Calculated properties

Calculations on InTe<sub>2</sub> (Cmcm, #63) with r2SCAN+rVV10 yield an occupied Te 5p band center relative to the Fermi level of -2.55 eV.
With r2SCAN+rVV10, we obtain for InTe<sub>6</sub>Ti<sub>3</sub> (P2<sub>1</sub>/m, #11) an occupied Te 5s band center relative to the Fermi level of -11.41 eV, a Te 5p PDOS per atom integrated over occupied states of 4.4 and an occupied Te 5p band center relative to the Fermi level of -3.03 eV.